First-principles data

[r2SCAN+rVV10] AlMe2(OiPr) adsorbed on hydroxylated hexagonal La2O3(0001), with 10.0 OH per nm², molecularly adsorbed at 0.83 per nm² (remark: one of several forms of this termination; the surface is metastable, as it has a lower form): shortest bond from adsorbate O to surface La = 2.81 Å, shortest bond from adsorbate Al to surface O = 1.80 Å, closest H···O hydrogen-bonding contact, surface O-H as donor = 2.26 Å, largest change in Al-O bond length on adsorption = 0.113 Å, largest change in Al-C bond length on adsorption = 0.047 Å, largest change in C-O bond length on adsorption = 0.016 Å